Calculated properties

| Crystal | Space group | Case | Theory | Remark | Result |
|---|---|---|---|---|---|
| periclase (magnesium monoxide) | - | Mn<sub>Mg</sub>, charge +2, spin 3/2, about Oh symmetry, nucleus: O with 6 Mg at 2.09 to 2.12 Å, 3.62 Å from the atom with the most spin, mean of 8 alike | HSE | - | isotropic hyperfine parameter a for ¹⁷O -0.32 MHz; anisotropic ¹⁷O hyperfine coupling constant b (A∥ = a + 2b) -0.25 MHz; C<sub>Q</sub>(¹⁷O) -0.02 MHz; spin density integrated over the atom's Voronoi cell 0.001 electrons; PAW-sphere p spin population of the atom 0.001 electrons |
| nitrogen interstitial in the subsurface region of Al<sub>3</sub>Ti(110) (Al-terminated) | - | 5.7 N/nm² adlayer (4 per cell), weakest-bound atom placed in its most stable position at most 2.15 Å beneath the surface, all others adsorbed | rev-vdW-DF2 | - | maximum displacement d<sub>max</sub> of any host atom in response to all N in the supercell 0.74 Å; substrate distortion energy E<sub>dist</sub> per cell from all nitrogen atoms combined 2.47 eV |
| amorphous InGaZnO<sub>4</sub> with a low mass density of 4.75 g cm⁻³ | - | O atom (bonded to 1 In, 1 Ga and 1 Zn; 3.79 Å from the defect) at an O vacancy with one H 4.1 Å away (charge +1; as H on metal; the missing O was bonded to 2 Ga and 1 Zn; the metals nearest to the vacant site are Zn at 2.0 Å, Ga at 2.5 Å, Ga at 3.3 Å, In at 3.6 Å and In at 3.7 Å) | LAK on r2SCAN geometries | such values missed their lab check; a learned potential made the glass; includes a lasting rearrangement of the glass | C_Q (e²qQ/h) of ¹⁷O 3.41 MHz |
| elementary step Al(C<sub>2</sub>H<sub>5</sub>)<sub>3</sub>* + NiCl<sub>2</sub>* → Al(C<sub>2</sub>H<sub>5</sub>)<sub>3</sub>Cl* + NiCl* on Al-terminated Ni<sub>2</sub>Al<sub>3</sub>(10-11) | - | - | harmonic transition-state theory on optB88-vdW//rev-vdW-DF2 | the same calculation in rev-vdW-DF2 missed its lab check on barriers; a reactant or product has no intact minimum; further bonds break past the saddle | common logarithm of the rate constant of the back reaction in s⁻¹ per site, at 300 °C and unit coverages 5.7 |
| MgZnSe2 | P-4m2 | vanadium (V, which isn't a vacancy) on Zn's site, an ordered alloy | HSE | - | nearest-neighbour V–Se distance, charge state +1 2.43 Å; V dopant offset from the lattice site at q = +1 0.00 Å; nearest-neighbour V–Se distance, charge state 0 2.54 Å; V dopant offset from the lattice site at q = 0 0.14 Å |
| hexagonal lanthanum sesquioxide | P-3m1 | Hf<sub>La</sub>–O<sub>i</sub> pair, charge +1, at a 6-fold site of O, C1 symmetry, further mode above the host's phonon bands: the only one, largest on an O with 1 Hf, 3 La and 5 O as neighbours | r²SCAN | - | harmonic vibrational frequency 630 cm^-1 |
| pristine TiN(100) | - | Br atom (bonded to Ti of the surface) of reacted SiBr4 (split into Br3Si (on Ti) and Br (on Ti)), surface coverage 0.86 nm⁻² | r2SCAN ΔSCF on r2SCAN+rVV10 geometries | its lab check passed, but had no case like this; other products may be lower | BE(Br 3d5/2) relative to the Fermi edge with single-line experimental calibration 68.34 eV |
| a-In-Zn-O (cation ratio In:Zn = 1:5) | - | O atom (bonded to 4 Zn; 3.33 Å from the defect) at an O vacancy with one H 2.6 Å away (charge +1; as H on metal; the missing O was bonded to 1 In and 3 Zn; the metals nearest to the vacant site are Zn at 2.4 Å, Zn at 2.6 Å, Zn at 2.7 Å, In at 2.9 Å and Zn at 3.1 Å) | r²SCAN | such values missed their lab check; a learned potential made the glass; includes a lasting rearrangement of the glass | C_Q (e²qQ/h) of ¹⁷O -2.60 MHz; quadrupole asymmetry parameter η 0.85 |